DFT results

| Compound | Space group | System | Functional | Remark | Result |
|---|---|---|---|---|---|
| Ge–Si bond cleavage in GeH(SiH₃)F-SiH₃ (a cluster model of SiGe) by HF in aqueous solution | - | extra explicit waters: 3, etchant: 1 M, mechanism: associative | r²SCAN-D4/SMD//B3LYP-D4 | this method missed its lab check; the change with temperature is unreliable; ωB97M-V's barriers for Ge and SiGe are far above those from measured etch rates | lg(k/s⁻¹) per bond from Eyring theory at 80 °C and c(etchant) = 1 mol/L -10.3 |
| bare MgO(100) | - | F atom (bonded to Mg of the surface) of reacted CF2 (split into CO (with O from the slab, on Mg) and 2 × F (on Mg)), coverage 0.71 per nm² | r²SCAN on r²SCAN+rVV10 geometries | other products may be lower | ground-state partial charge on F from Bader analysis -0.84 e; Bader charge on core-ionised F, counting the hole's positive charge -0.01 e; Bader electron gain ΔN of the adsorbate in response to core ionization (overestimates the transferred charge) 0.20 |
| the reaction Ta(CH3)2Cl2* → Ta(CH3)2Cl* + Cl* on Si-terminated TaSi2(10-12) | - | - | rev-vdW-DF2 | - | Ta-Cl separation at the saddle point for the dissociating bond 3.12 Å; TS imaginary mode frequency with a frozen slab (absolute value) 129 cm⁻¹; q_Bader(ads) at the TS -0.60 e; ΔE_ZPE‡ for the forward reaction -0.03 eV |
| low-density a-InGaZnO₄ (ρ = 5.53 g/cm³) | - | O atom (bonded to 2 In, 1 Ga and 1 Zn; to 1 In, 1 Ga and 1 Zn without the defect; 2.55 Å from the defect) at an O vacancy (charge +2; the missing O was bonded to 1 In, 1 Ga and 2 Zn; nearest metals Ga at 2.4 Å, In at 2.5 Å, Zn at 2.5 Å, Zn at 2.8 Å and Ga at 3.2 Å) | LAK on r²SCAN geometries | such values missed their lab check; a learned potential made the glass | oxygen-17 quadrupolar coupling C_Q -2.76 MHz |
| Si₃N₄(0001) (β phase, NH₂: 6.0 nm⁻², NH: 6.0 nm⁻²) | - | surface N atom (bonded to 2 H and Si, and to Hf of the adsorbate; donating an H bond to N; 0.1 Å above the adsorbate-free surface's top heavy atom; one of 3 alike) beside the adsorbed product of the step Hf-N-H* + AlCl3 → Hf-N-AlCl2* + HCl (earlier: HfCl4 binds at N-H and loses Cl as HCl, then NH3 replaces the grafted group's Cl with NH2, releasing HCl (three times)), coverage 0.67 × 10¹⁴ cm⁻² | PBEsol ΔSCF on r²SCAN+rVV10 geometries | its lab check passed, but had no case like this; the product may have lower forms | N 1s core ionization energy (relative to the vacuum level of the surface with no adsorbate, calibrated using one experimental peak) 402.20 eV; N 1s chemical shift referenced to the substrate's own N 1s line 1.65 eV |
| ordered Sc₀.₁₂₅Al₀.₈₇₅N | #8 | aluminum-site beryllium (Be_Al), ordered alloy, Wyckoff position 2a, coordinated by 4 N at an average distance of 1.91 Å | DD-RSH-CAM | this method missed its lab check on levels | zero-phonon energy for electron capture at a centre of charge 0 3.95 eV; Franck–Condon shift for electron capture at charge 0 0.85 eV; mean phonon energy of the q → q − 1 electron-capture transition with q = 0 75 meV; Huang–Rhys factor S (lower bound, electron capture, q = 0) 11.4; classical barrier height Eb for radiationless electron capture at defect charge 0 2.81 eV; free-to-bound emission peak (radiative electron capture, initial q = 0) 3.10 eV |
| Σ13 (52-70)[0001] symmetric tilt grain boundary in hcp Ru | - | - | r2SCAN | - | distance from the center of the largest interstitial hole to the nearest nucleus 2.20 Å |
| α-quartz silica | #154 | carbon-carbon pair (C_O–C_O), charge -1, spin 1/2, about C1 symmetry, nucleus: O with 2 Si at 1.60 to 1.64 Å, 2.86 Å from the atom with the most spin | r²SCAN on HSE06 geometries | - | ¹⁷O quadrupolar coupling constant CQ -4.88 MHz; Voronoi spin population of the atom 0.014 electrons |